{"formula": "alpha-GeTe", "sg": "R3m", "case": "In on Ge's site, in the growth that favours it most, with chemical potentials relative to the elements of -1.07 eV for In and 0 eV for Ge", "xc": "r2SCAN+rVV10 with HSE06 band edges", "remark": "not checked against measurements", "formation energy with Fermi level at valence band top (charge 0) [eV]": 0.88, "formation energy with Fermi level at valence band top (charge -1) [eV]": 0.97, "formation energy with Fermi level in mid gap [eV]": 0.61}
{"formula": "MgAl₂O₄ spinel", "sg": "No. 227", "case": "Ga_Al, dopant-favourable growth limit, (Δμ_Ga, Δμ_Al) = (0, -2.9) eV with respect to the elements", "xc": "r2SCAN with HSE06 band edges", "remark": "not checked against measurements", "formation energy with Fermi level at valence band top (charge 0) [eV]": 0.26, "formation energy with Fermi level at valence band top (charge -1) [eV]": 7.77, "formation energy with Fermi level at valence band top (charge -2) [eV]": 14.39, "formation energy with Fermi level in mid gap [eV]": 0.26}
{"formula": "ferroelectric LiTaO₃", "sg": "No. 161", "case": "B_Ta, dopant-favourable growth limit, (Δμ_B, Δμ_Ta) = (-4.92, -8.31) eV with respect to the elements", "xc": "r2SCAN with HSE06 band edges", "remark": "not checked against measurements", "formation energy with Fermi level at valence band top (charge +4) [eV]": -1.99, "formation energy with Fermi level at valence band top (charge +3) [eV]": -1.65, "formation energy with Fermi level at valence band top (charge +1) [eV]": 2.45, "formation energy with Fermi level at valence band top (charge 0) [eV]": 4.89, "formation energy with Fermi level at valence band top (charge -2) [eV]": 7.72, "formation energy with Fermi level in mid gap [eV]": 2.29}
{"formula": "3R-MoS₂", "sg": "No. 160", "case": "Siᵢ, under the most favourable growth conditions for the dopant, Δμ_Si = -0.26 eV relative to the elemental phase", "xc": "r2SCAN+rVV10 with HSE06 band edges", "remark": "a lower state may be missing; an unsure finite-size correction; not checked against measurements", "formation energy with Fermi level at valence band top (charge +3) [eV]": 2.59}
{"formula": "bixbyite In₂O₃", "case": "B_O, dopant-favourable growth limit, (Δμ_B, Δμ_O) = (-2.19, -3.07) eV with respect to the elements", "xc": "r2SCAN with HSE06 band edges", "remark": "an unsure finite-size correction; not checked against measurements", "formation energy with Fermi level at valence band top (charge +5) [eV]": -8.53, "formation energy with Fermi level at valence band top (charge +4) [eV]": -6.88, "formation energy with Fermi level in mid gap [eV]": -2.01}
{"formula": "ordered In₀.₇₅Al₀.₂₅As", "sg": "No. 215", "case": "Na_Al, ordered alloy, at the chemical-potential limit that minimizes the defect formation energy, μ_Na = -0.9 eV and μ_Al = -1.09 eV referenced to the elements", "xc": "r2SCAN+rVV10 with HSE06 band edges + a polaron self-interaction correction", "remark": "not converged with the cell's size; not checked against measurements", "formation energy with Fermi level at valence band top (charge -1) [eV]": 2.64, "formation energy with Fermi level in mid gap [eV]": 2.12}
{"formula": "Al₇BN₈", "sg": "No. 8", "case": "Hᵢ, chemically ordered alloy, growth conditions giving the lowest formation energy, Δμ(H) = -0.71 eV with respect to elemental H", "xc": "r2SCAN with HSE06 band edges", "remark": "a lower state may be missing; not checked against measurements", "formation energy with Fermi level at valence band top (charge +1) [eV]": -2.00, "formation energy with Fermi level at valence band top (charge 0) [eV]": 2.07, "formation energy with Fermi level at valence band top (charge -1) [eV]": 5.05, "formation energy with Fermi level in mid gap [eV]": 0.54}
{"formula": "anatase (TiO₂)", "case": "Sn_Ti, dopant-favourable growth limit, (Δμ_Sn, Δμ_Ti) = (0, -4.39) eV with respect to the elements", "xc": "r2SCAN with HSE06 band edges + a polaron self-interaction correction", "remark": "not checked against measurements", "formation energy with Fermi level at valence band top (charge +1) [eV]": 0.04}
{"formula": "tungstenite (WS₂)", "sg": "No. 194", "case": "Pb_W, dopant-favourable growth limit, (Δμ_Pb, Δμ_W) = (-1.34, -2.74) eV with respect to the elements", "xc": "r2SCAN+rVV10 with HSE06 band edges", "remark": "the defect may not keep this charge in a larger cell; not checked against measurements", "formation energy with Fermi level at valence band top (charge -4) [eV]": 11.11}
{"formula": "alpha-GeSe", "sg": "No. 62", "case": "Sn_Se, dopant-favourable growth limit, (Δμ_Sn, Δμ_Se) = (-0.51, -0.45) eV with respect to the elements", "xc": "r2SCAN+rVV10 with HSE06 band edges", "remark": "not checked against measurements", "formation energy with Fermi level at valence band top (charge 0) [eV]": 2.22, "formation energy with Fermi level at valence band top (charge -1) [eV]": 2.96, "formation energy with Fermi level at valence band top (charge -2) [eV]": 3.76, "formation energy with Fermi level in mid gap [eV]": 2.22}
{"formula": "GaAl7N8", "sg": "Cm", "case": "C on Ga's site, an ordered alloy, in the growth that favours it most, with chemical potentials relative to the elements of 0 eV for C and -0.27 eV for Ga", "xc": "r2SCAN with HSE06 band edges", "remark": "not checked against measurements", "formation energy with Fermi level at valence band top (charge +1) [eV]": 2.13, "formation energy with Fermi level at valence band top (charge 0) [eV]": 5.92, "formation energy with Fermi level at valence band top (charge -1) [eV]": 9.92, "formation energy with Fermi level in mid gap [eV]": 4.75}
{"formula": "B-Ta₂O₅", "case": "Al_Ta, dopant-favourable growth limit, (Δμ_Al, Δμ_Ta) = (-6.78, -8.07) eV with respect to the elements", "xc": "r2SCAN with HSE06 band edges", "remark": "not checked against measurements", "formation energy with Fermi level at valence band top (charge 0) [eV]": 4.13, "formation energy with Fermi level at valence band top (charge -1) [eV]": 5.02, "formation energy with Fermi level at valence band top (charge -2) [eV]": 6.28, "formation energy with Fermi level in mid gap [eV]": 1.54}
{"formula": "C-type yttrium(III) oxide", "case": "Mn on the Y site, on the 8a site with 6 O neighbours at a mean 2.28 Å, in the growth that favours it most, with chemical potentials relative to the elements of -0.56 eV for Mn and -4.59 eV for Y", "xc": "r2SCAN with HSE06 band edges", "remark": "a lower state may be missing; an unsure finite-size correction; not checked against measurements", "formation energy with Fermi level at valence band top (charge +4) [eV]": -0.66}
{"formula": "diamond (C)", "case": "P_C, dopant-favourable growth limit, (Δμ_P, Δμ_C) = (0, 0.12) eV with respect to the elements", "xc": "r2SCAN with HSE06 band edges", "remark": "the defect may not keep this charge in a larger cell; not checked against measurements", "formation energy with Fermi level at valence band top (charge -1) [eV]": 12.86}
{"formula": "zinc-blende Ge₀.₅Si₀.₅", "case": "Wᵢ, under the most favourable growth conditions for the dopant, Δμ_W = -0.93 eV relative to the elemental phase", "xc": "r2SCAN with HSE06 band edges", "remark": "a lower state may be missing; not checked against measurements", "formation energy with Fermi level at valence band top (charge +1) [eV]": 4.48, "formation energy with Fermi level at valence band top (charge 0) [eV]": 4.81, "formation energy with Fermi level in mid gap [eV]": 4.81}
{"formula": "trigonal LiNbO₃", "case": "Mg_Nb, dopant-favourable growth limit, (Δμ_Mg, Δμ_Nb) = (-4.92, -7.72) eV with respect to the elements", "xc": "r2SCAN with HSE06 band edges", "remark": "not checked against measurements", "formation energy with Fermi level at valence band top (charge +2) [eV]": 1.57, "formation energy with Fermi level at valence band top (charge +1) [eV]": 2.62, "formation energy with Fermi level at valence band top (charge 0) [eV]": 4.44, "formation energy with Fermi level at valence band top (charge -1) [eV]": 6.59, "formation energy with Fermi level at valence band top (charge -2) [eV]": 8.05, "formation energy with Fermi level at valence band top (charge -3) [eV]": 9.54}
{"formula": "cubic perovskite SrTiO₃", "case": "Moᵢ, under the most favourable growth conditions for the dopant, Δμ_Mo = 0 eV relative to the elemental phase", "xc": "r2SCAN with HSE06 band edges", "remark": "a lower state may be missing; not checked against measurements", "formation energy with Fermi level at valence band top (charge +5) [eV]": -6.78, "formation energy with Fermi level at valence band top (charge +4) [eV]": -4.54, "formation energy with Fermi level at valence band top (charge +3) [eV]": -1.99, "formation energy with Fermi level at valence band top (charge +2) [eV]": 0.50, "formation energy with Fermi level at valence band top (charge +1) [eV]": 3.19}
{"formula": "ZnTe", "case": "As_Te, dopant-favourable growth limit, (Δμ_As, Δμ_Te) = (-0.2, -0.87) eV with respect to the elements", "xc": "r2SCAN+rVV10 with HSE06 band edges", "remark": "not checked against measurements", "formation energy with Fermi level at valence band top (charge +1) [eV]": 1.44, "formation energy with Fermi level at valence band top (charge -1) [eV]": 1.04, "formation energy with Fermi level in mid gap [eV]": -0.12}
{"formula": "3C-SiC", "sg": "F-43m", "case": "Br on C's site, in the growth that favours it most, with chemical potentials relative to the elements of -1.15 eV for Br and -0.59 eV for C", "xc": "r2SCAN with HSE06 band edges", "remark": "not converged with the cell's size; an unsure finite-size correction; not checked against measurements", "formation energy with Fermi level at valence band top (charge +3) [eV]": 2.13, "formation energy with Fermi level in mid gap [eV]": 5.47}
{"formula": "sinoite (Si₂ON₂)", "case": "Se_O, dopant-favourable growth limit, (Δμ_Se, Δμ_O) = (-0.77, -4.66) eV with respect to the elements", "xc": "r2SCAN with HSE06 band edges", "remark": "not converged with the cell's size; not checked against measurements", "formation energy with Fermi level at valence band top (charge +1) [eV]": 0.31, "formation energy with Fermi level at valence band top (charge 0) [eV]": 1.13, "formation energy with Fermi level in mid gap [eV]": 1.13}
{"formula": "zinc-blende BP", "sg": "F-43m", "case": "interstitial Ti, in the growth that favours it most, with chemical potentials relative to the elements of -2.24 eV for Ti", "xc": "r2SCAN with HSE06 band edges", "remark": "a lower state may be missing; not checked against measurements", "formation energy with Fermi level at valence band top (charge +2) [eV]": 5.19, "formation energy with Fermi level at valence band top (charge +1) [eV]": 5.61, "formation energy with Fermi level at valence band top (charge 0) [eV]": 6.96, "formation energy with Fermi level at valence band top (charge -1) [eV]": 8.71, "formation energy with Fermi level at valence band top (charge -2) [eV]": 11.28, "formation energy with Fermi level in mid gap [eV]": 6.59}
{"formula": "ordered Hf₀.₅Zr₀.₅O₂", "sg": "No. 65", "case": "Au_Hf, dopant-favourable growth limit, (Δμ_Au, Δμ_Hf) = (0, -9.21) eV with respect to the elements", "xc": "r2SCAN with HSE06 band edges", "remark": "the host itself is unstable; the chemical potentials are unsure; not checked against measurements", "formation energy with Fermi level at valence band top (charge +1) [eV]": 1.56, "formation energy with Fermi level at valence band top (charge 0) [eV]": 3.33, "formation energy with Fermi level at valence band top (charge -1) [eV]": 5.13, "formation energy with Fermi level at valence band top (charge -2) [eV]": 7.88, "formation energy with Fermi level at valence band top (charge -3) [eV]": 11.19, "formation energy with Fermi level in mid gap [eV]": 2.48}
{"formula": "AlSb", "case": "Na_Al, dopant-favourable growth limit, (Δμ_Na, Δμ_Al) = (-0.88, -0.48) eV with respect to the elements", "xc": "r2SCAN+rVV10 with HSE06 band edges", "remark": "not checked against measurements", "formation energy with Fermi level at valence band top (charge -1) [eV]": 2.83, "formation energy with Fermi level at valence band top (charge -2) [eV]": 3.73, "formation energy with Fermi level in mid gap [eV]": 1.95}
{"formula": "tetragonal ZrO₂", "case": "Cuᵢ, under the most favourable growth conditions for the dopant, Δμ_Cu = 0 eV relative to the elemental phase", "xc": "r2SCAN with HSE06 band edges", "remark": "a lower state may be missing; not checked against measurements", "formation energy with Fermi level at valence band top (charge +3) [eV]": -3.68, "formation energy with Fermi level at valence band top (charge +2) [eV]": -2.23, "formation energy with Fermi level at valence band top (charge +1) [eV]": 0.00, "formation energy with Fermi level at valence band top (charge -1) [eV]": 10.04, "formation energy with Fermi level in mid gap [eV]": 2.85}